Mo_3 cluster supported on a MoTe2 monolayer, unreacted on the surface by rev-vdW-DF2 (remark: the same calculation in r2SCAN+rVV10 missed its lab check; the flat form isn't level) -> energy of the heaped or upright form less the flat-lying form 0.12 eV
Co5 cluster on a (101)-oriented α-cristobalite SiO2 substrate with an areal density of 4.9 Si-CH3/nm², unreacted on the surface by r²SCAN+rVV10 (remark: this method missed its lab check; may include a change of the surface itself; a lower flat form between the capping groups may have been missed; rests on an intact structure that is metastable against reacting with the surface; the flat form isn't level) -> energy of the heaped or upright form less the flat-lying form -1.15 eV
Pt_3 cluster supported on a WS2 monolayer, unreacted on the surface by rev-vdW-DF2 (remark: the same calculation in r2SCAN+rVV10 missed its lab check) -> energy of the heaped or upright form less the flat-lying form -0.76 eV
Pd_6 cluster supported on a WSe2 monolayer, unreacted on the surface by PBEsol (remark: the same calculation in r2SCAN+rVV10 missed its lab check) -> energy of the heaped or upright form less the flat-lying form 0.07 eV
Cu_3 cluster adsorbed on W(110), unreacted on the surface by r²SCAN+rVV10 (remark: this method missed its lab check) -> energy of the heaped or upright form less the flat-lying form 1.73 eV
a 6-atom W cluster on monolayer MoS2, unreacted with the surface by HSE06+D3(BJ)//r²SCAN+rVV10 (remark: the same calculation in r2SCAN+rVV10 missed its lab check; rests on an intact structure that is metastable against reacting with the surface) -> energy of the heaped or upright form less the flat-lying form -2.90 eV
Pt_5 cluster on Ru(0001) with a 1/4 ML (2×2) O overlayer in hcp hollow sites, unreacted on the surface by r²SCAN+rVV10 (remark: this method missed its lab check; a larger cell may hold a lower, longer shape; rests on an intact structure that is metastable against reacting with the surface; the slab's magnetism may be an artefact) -> energy of the heaped or upright form less the flat-lying form 0.60 eV
cluster of 4 Co atoms on Si(111) with each top Si atom bonded to one CH3, unreacted on the surface by HSE06+D3(BJ)//r²SCAN+rVV10 (remark: the same calculation in r2SCAN+rVV10 missed its lab check; may include a change of the surface itself; an atom lies within the surface; rests on an intact structure that is metastable against reacting with the surface; the program warned about an electronic state; the flat form isn't level) -> energy of the heaped or upright form less the flat-lying form -0.59 eV
adsorbed silver cluster of 5 atoms on clean TaC(100), unreacted on the surface by PBEsol (remark: the same calculation in r2SCAN+rVV10 missed its lab check) -> energy of the heaped or upright form less the flat-lying form 0.02 eV
adsorbed indium cluster of 3 atoms on clean TiN(100), unreacted on the surface by r²SCAN+rVV10 (remark: this method missed its lab check) -> energy of the heaped or upright form less the flat-lying form 0.91 eV
Cu_4 on clean Ge(100)-p(2×2) with buckled dimers, unreacted on the surface by HSE06+D3(BJ)//r²SCAN+rVV10 (remark: the same calculation in r2SCAN+rVV10 missed its lab check; may include a change of the surface itself; an atom lies within the surface) -> energy of the heaped or upright form less the flat-lying form 0.13 eV
Mg_3/graphene, unreacted on the surface by rev-vdW-DF2 (remark: the same calculation in r2SCAN+rVV10 missed its lab check; the heaped form may be barely stable, or a saddle) -> energy of the heaped or upright form less the flat-lying form 0.04 eV
Ag_5 cluster adsorbed on Mo(110), unreacted on the surface by RPBE (remark: the same calculation in r2SCAN+rVV10 missed its lab check) -> energy of the heaped or upright form less the flat-lying form 0.78 eV
Au_6 cluster adsorbed on bare tetragonal W2N(001) adopting the β-Mo2N structure, unreacted on the surface by r²SCAN+rVV10 (remark: this method missed its lab check; the slab's magnetism may be an artefact; the surface is metastable, as it has a lower form; the flat form isn't level) -> energy of the heaped or upright form less the flat-lying form 1.73 eV
Sb_6 cluster adsorbed on Ti(0001), unreacted on the surface by PBEsol (remark: the same calculation in r2SCAN+rVV10 missed its lab check; a larger cell may hold a lower, longer shape; the program warned about an electronic state; the slab's magnetism may be an artefact) -> energy of the heaped or upright form less the flat-lying form 4.53 eV
a 2-atom Mo cluster on monolayer MoSe2, unreacted with the surface by PBEsol (remark: the same calculation in r2SCAN+rVV10 missed its lab check; rests on an intact structure that is metastable against reacting with the surface) -> energy of the heaped or upright form less the flat-lying form 0.27 eV
platinum cluster (n = 4) on a bare monoclinic-phase HfO2(-111) substrate, unreacted on the surface by HSE06+D3(BJ)//r²SCAN+rVV10 (remark: the same calculation in r2SCAN+rVV10 missed its lab check) -> energy of the heaped or upright form less the flat-lying form -0.71 eV
Ir cluster of 5 atoms on β-Si3N4(10-10) carrying 4.5 NH2/nm² and 4.5 NH/nm², unreacted on the surface by rev-vdW-DF2 (remark: the same calculation in r2SCAN+rVV10 missed its lab check; may include a change of the surface itself; rests on an intact structure that is metastable against reacting with the surface; the flat form isn't level) -> energy of the heaped or upright form less the flat-lying form -0.49 eV
4-atom Al cluster on θ-TaN(0001) with a full layer of NH in the sites of the next N, unreacted on the surface by PBEsol (remark: the same calculation in r2SCAN+rVV10 missed its lab check; rests on an intact structure that is metastable against reacting with the surface; an idealized termination) -> energy of the heaped or upright form less the flat-lying form -0.94 eV
W_4 cluster on fluorinated α-Al2O3(0001) (15.3 bridging F/nm²), unreacted on the surface by rev-vdW-DF2 (remark: the same calculation in r2SCAN+rVV10 missed its lab check; the flat form isn't level) -> energy of the heaped or upright form less the flat-lying form -0.10 eV
Cu_3/1T-PtSe2 (monolayer), unreacted on the surface by PBEsol (remark: the same calculation in r2SCAN+rVV10 missed its lab check; rests on an intact structure that is metastable against reacting with the surface) -> energy of the heaped or upright form less the flat-lying form -0.06 eV
adsorbed silver cluster of 6 atoms on clean MgO(100), unreacted on the surface by rev-vdW-DF2 (remark: the same calculation in r2SCAN+rVV10 missed its lab check) -> energy of the heaped or upright form less the flat-lying form 0.07 eV